formula	symmetry	system	theory	remark	result
cubic SrSnO3	Pm-3m	-	GGA-PBE	-	highest Gamma-point phonon wavenumber of the calculated cell 777.8 cm⁻¹
orthorhombic HfTiGe2O8	Immm	-	GGA-PBEsol	-	highest Gamma-point phonon wavenumber of the calculated cell 817.6 cm⁻¹; energy relative to the composition-weighted average of HfGeO4 and TiGeO4 in their Cmmm forms 3.988 meV atom⁻¹
trigonal K2NaNb3O9	P3m1	-	MACE-MPA-0 (machine-learned potential)	-	highest Gamma-point phonon wavenumber of the calculated cell 869.9 cm⁻¹; energy relative to the composition-weighted average of KNbO3 and NaNbO3 in their R3m forms 2.084 meV atom⁻¹
tetragonal GeC3	P-4m2	-	GFN1-xTB (tight binding)	-	highest Gamma-point phonon wavenumber of the calculated cell 1013 cm⁻¹
tetragonal LaBiAl2O6	I-42m	-	GGA-PBE	-	highest Gamma-point phonon wavenumber of the calculated cell 718.9 cm⁻¹
tetragonal MgZnO2	P4/mmm	-	GGA-PBEsol	-	highest Gamma-point phonon wavenumber of the calculated cell 497.9 cm⁻¹; energy relative to the composition-weighted average of MgO and ZnO in their Fm-3m forms -9.028 meV atom⁻¹
Sb2STe2	-	sheet	GGA-PBEsol	-	highest Gamma-point phonon wavenumber of the calculated cell 228.6 cm⁻¹
zinc-blende BP	F-43m	-	GGA-PBEsol	-	highest Gamma-point phonon wavenumber of the calculated cell 811.6 cm⁻¹
orthorhombic Sn4SiCGe4	Imm2	-	PET-OMat-S (machine-learned potential)	-	highest Gamma-point phonon wavenumber of the calculated cell 497.8 cm⁻¹
orthorhombic Al4PSb3	Pmm2	-	PET-OMAD-S (machine-learned potential)	-	highest Gamma-point phonon wavenumber of the calculated cell 390.5 cm⁻¹
tetragonal Si3Ge	P-4m2	-	GGA-PBE	-	highest Gamma-point phonon wavenumber of the calculated cell 477.5 cm⁻¹; alloy formation energy referenced to the Fd-3m phases of germanium and silicon 14.21 meV atom⁻¹
rhombohedral SnPbC2Si12	R3m	-	SevenNet-l3i5 (machine-learned potential)	-	highest Gamma-point phonon wavenumber of the calculated cell 670.1 cm⁻¹; energy relative to the composition-weighted average of SnCSi6 and PbCSi6 in their R3m forms 1.751 meV atom⁻¹
CuPt-ordered Ga2PAs	R3m	-	PBE+D3(BJ)	-	highest Gamma-point phonon wavenumber of the calculated cell 379.7 cm⁻¹
BaSrCu4O4	I-4m2	-	rigid-ion Morse (force field)	doubtful: it relaxed to a cell whose proportions differ from the given one's by over 8%	highest Gamma-point phonon wavenumber of the calculated cell 663.5 cm⁻¹; energy relative to the composition-weighted average of SrCu2O2 and BaCu2O2 in their I41/amd forms 11.37 meV atom⁻¹
AlAs	C2/m	-	PET-OMAD-S (machine-learned potential)	-	highest Gamma-point phonon wavenumber of the calculated cell 381.5 cm⁻¹
orthorhombic In4Ga4Se6TeS	Amm2	-	MACE-MPA-0 (machine-learned potential)	-	highest Gamma-point phonon wavenumber of the calculated cell 306.0 cm⁻¹